A Siᵢ center in cubic Sc₂O₃ was studied in r2SCAN meta-GGA, where its d_min(Si–O), q = +1 equals 1.71 Å. Within r2SCAN meta-GGA, a Si_Zn center in ordered Mg₀.₅Zn₀.₅O (space group Pmc2₁, orthorhombic) (chemically ordered alloy) is found to have a d_min(Si–O), q = +2 of 1.66 Å and a Si displacement from the ideal lattice site, charge state +2 of 0.01 Å.